Simulation summary

Q: What does PBE give for Zn₂HfSnN₄ (space group Pc)?
A: The minimum first-shell distance around Sn is 2.083 Å and the longest Sn bond length in the first coordination shell is 2.093 Å.

Task: estimate the r2SCAN result for Na4SnO3 (space group Cc).
Answer: minimum first-shell distance around Sn 2.028 Å and longest Sn bond length in the first coordination shell 2.040 Å

Q: What does PBE+D3(BJ) give for Sn₄S₅Se₃ (space group Cm)?
A: The minimum first-shell distance around Sn is 2.590 Å and the longest Sn bond length in the first coordination shell is 2.706 Å.

Task: estimate the PBE result for SnSi₃C₂Ge₂ (space group Pm).
Answer: minimum first-shell distance around Sn 2.318 Å and longest Sn bond length in the first coordination shell 2.318 Å

Task: estimate the PBE+D3(BJ) result for SnGeS₄ (space group P2/m).
Answer: minimum first-shell distance around Sn 2.555 Å and longest Sn bond length in the first coordination shell 2.557 Å

Task: estimate the r2SCAN result for Sn₂Ge₃Si₃ (space group Cm).
Answer: minimum first-shell distance around Sn 2.566 Å and longest Sn bond length in the first coordination shell 2.714 Å

Q: What does r2SCAN+rVV10 give for SnReS₄ (space group P2/m)?
A: The minimum first-shell distance around Sn is 2.590 Å and the longest Sn bond length in the first coordination shell is 2.596 Å.

Q: What does PBE+D3(BJ) give for SnSSe (space group Cm)?
A: The minimum first-shell distance around Sn is 2.571 Å and the longest Sn bond length in the first coordination shell is 2.732 Å.

Task: estimate the PBE result for MgCo₂Sn₂S₂ (space group C2/m).
Answer: minimum first-shell distance around Sn 2.749 Å and longest Sn bond length in the first coordination shell 3.027 Å

Task: estimate the LDA result for Ti₃SnO₈ (space group C2/m).
Answer: minimum first-shell distance around Sn 2.028 Å and longest Sn bond length in the first coordination shell 2.048 Å

Task: estimate the LDA result for Ni₃Sn₂Sb₂ (space group Cm).
Answer: minimum first-shell distance around Sn 2.497 Å and longest Sn bond length in the first coordination shell 2.940 Å

Task: estimate the PBE+D3(BJ) result for TiSn3S5Se3 (space group P3m1) (+2.4% uniaxial strain along [1-100], other dimensions held).
Answer: minimum first-shell distance around Sn 2.580 Å and longest Sn bond length in the first coordination shell 2.702 Å

Q: What does PBEsol give for Ag₂PdSn (space group Pm)?
A: The minimum first-shell distance around Sn is 2.813 Å and the longest Sn bond length in the first coordination shell is 3.115 Å.

Q: What does PBE give for Si7Ge4Sn3 (space group Cm)?
A: The minimum first-shell distance around Sn is 2.575 Å and the longest Sn bond length in the first coordination shell is 2.811 Å.

Q: What does rVV10 give for SnGe₃S₂Se₂ (space group Pm)?
A: The minimum first-shell distance around Sn is 2.691 Å and the longest Sn bond length in the first coordination shell is 2.851 Å.

Task: estimate the r2SCAN result for Ag₃Zn₃Sn₂ (space group Pm) ((010) biaxial strain, ε = +0.5%) (remark: doubtful: the cell may not be fully relaxed).
Answer: minimum first-shell distance around Sn 2.904 Å and longest Sn bond length in the first coordination shell 3.294 Å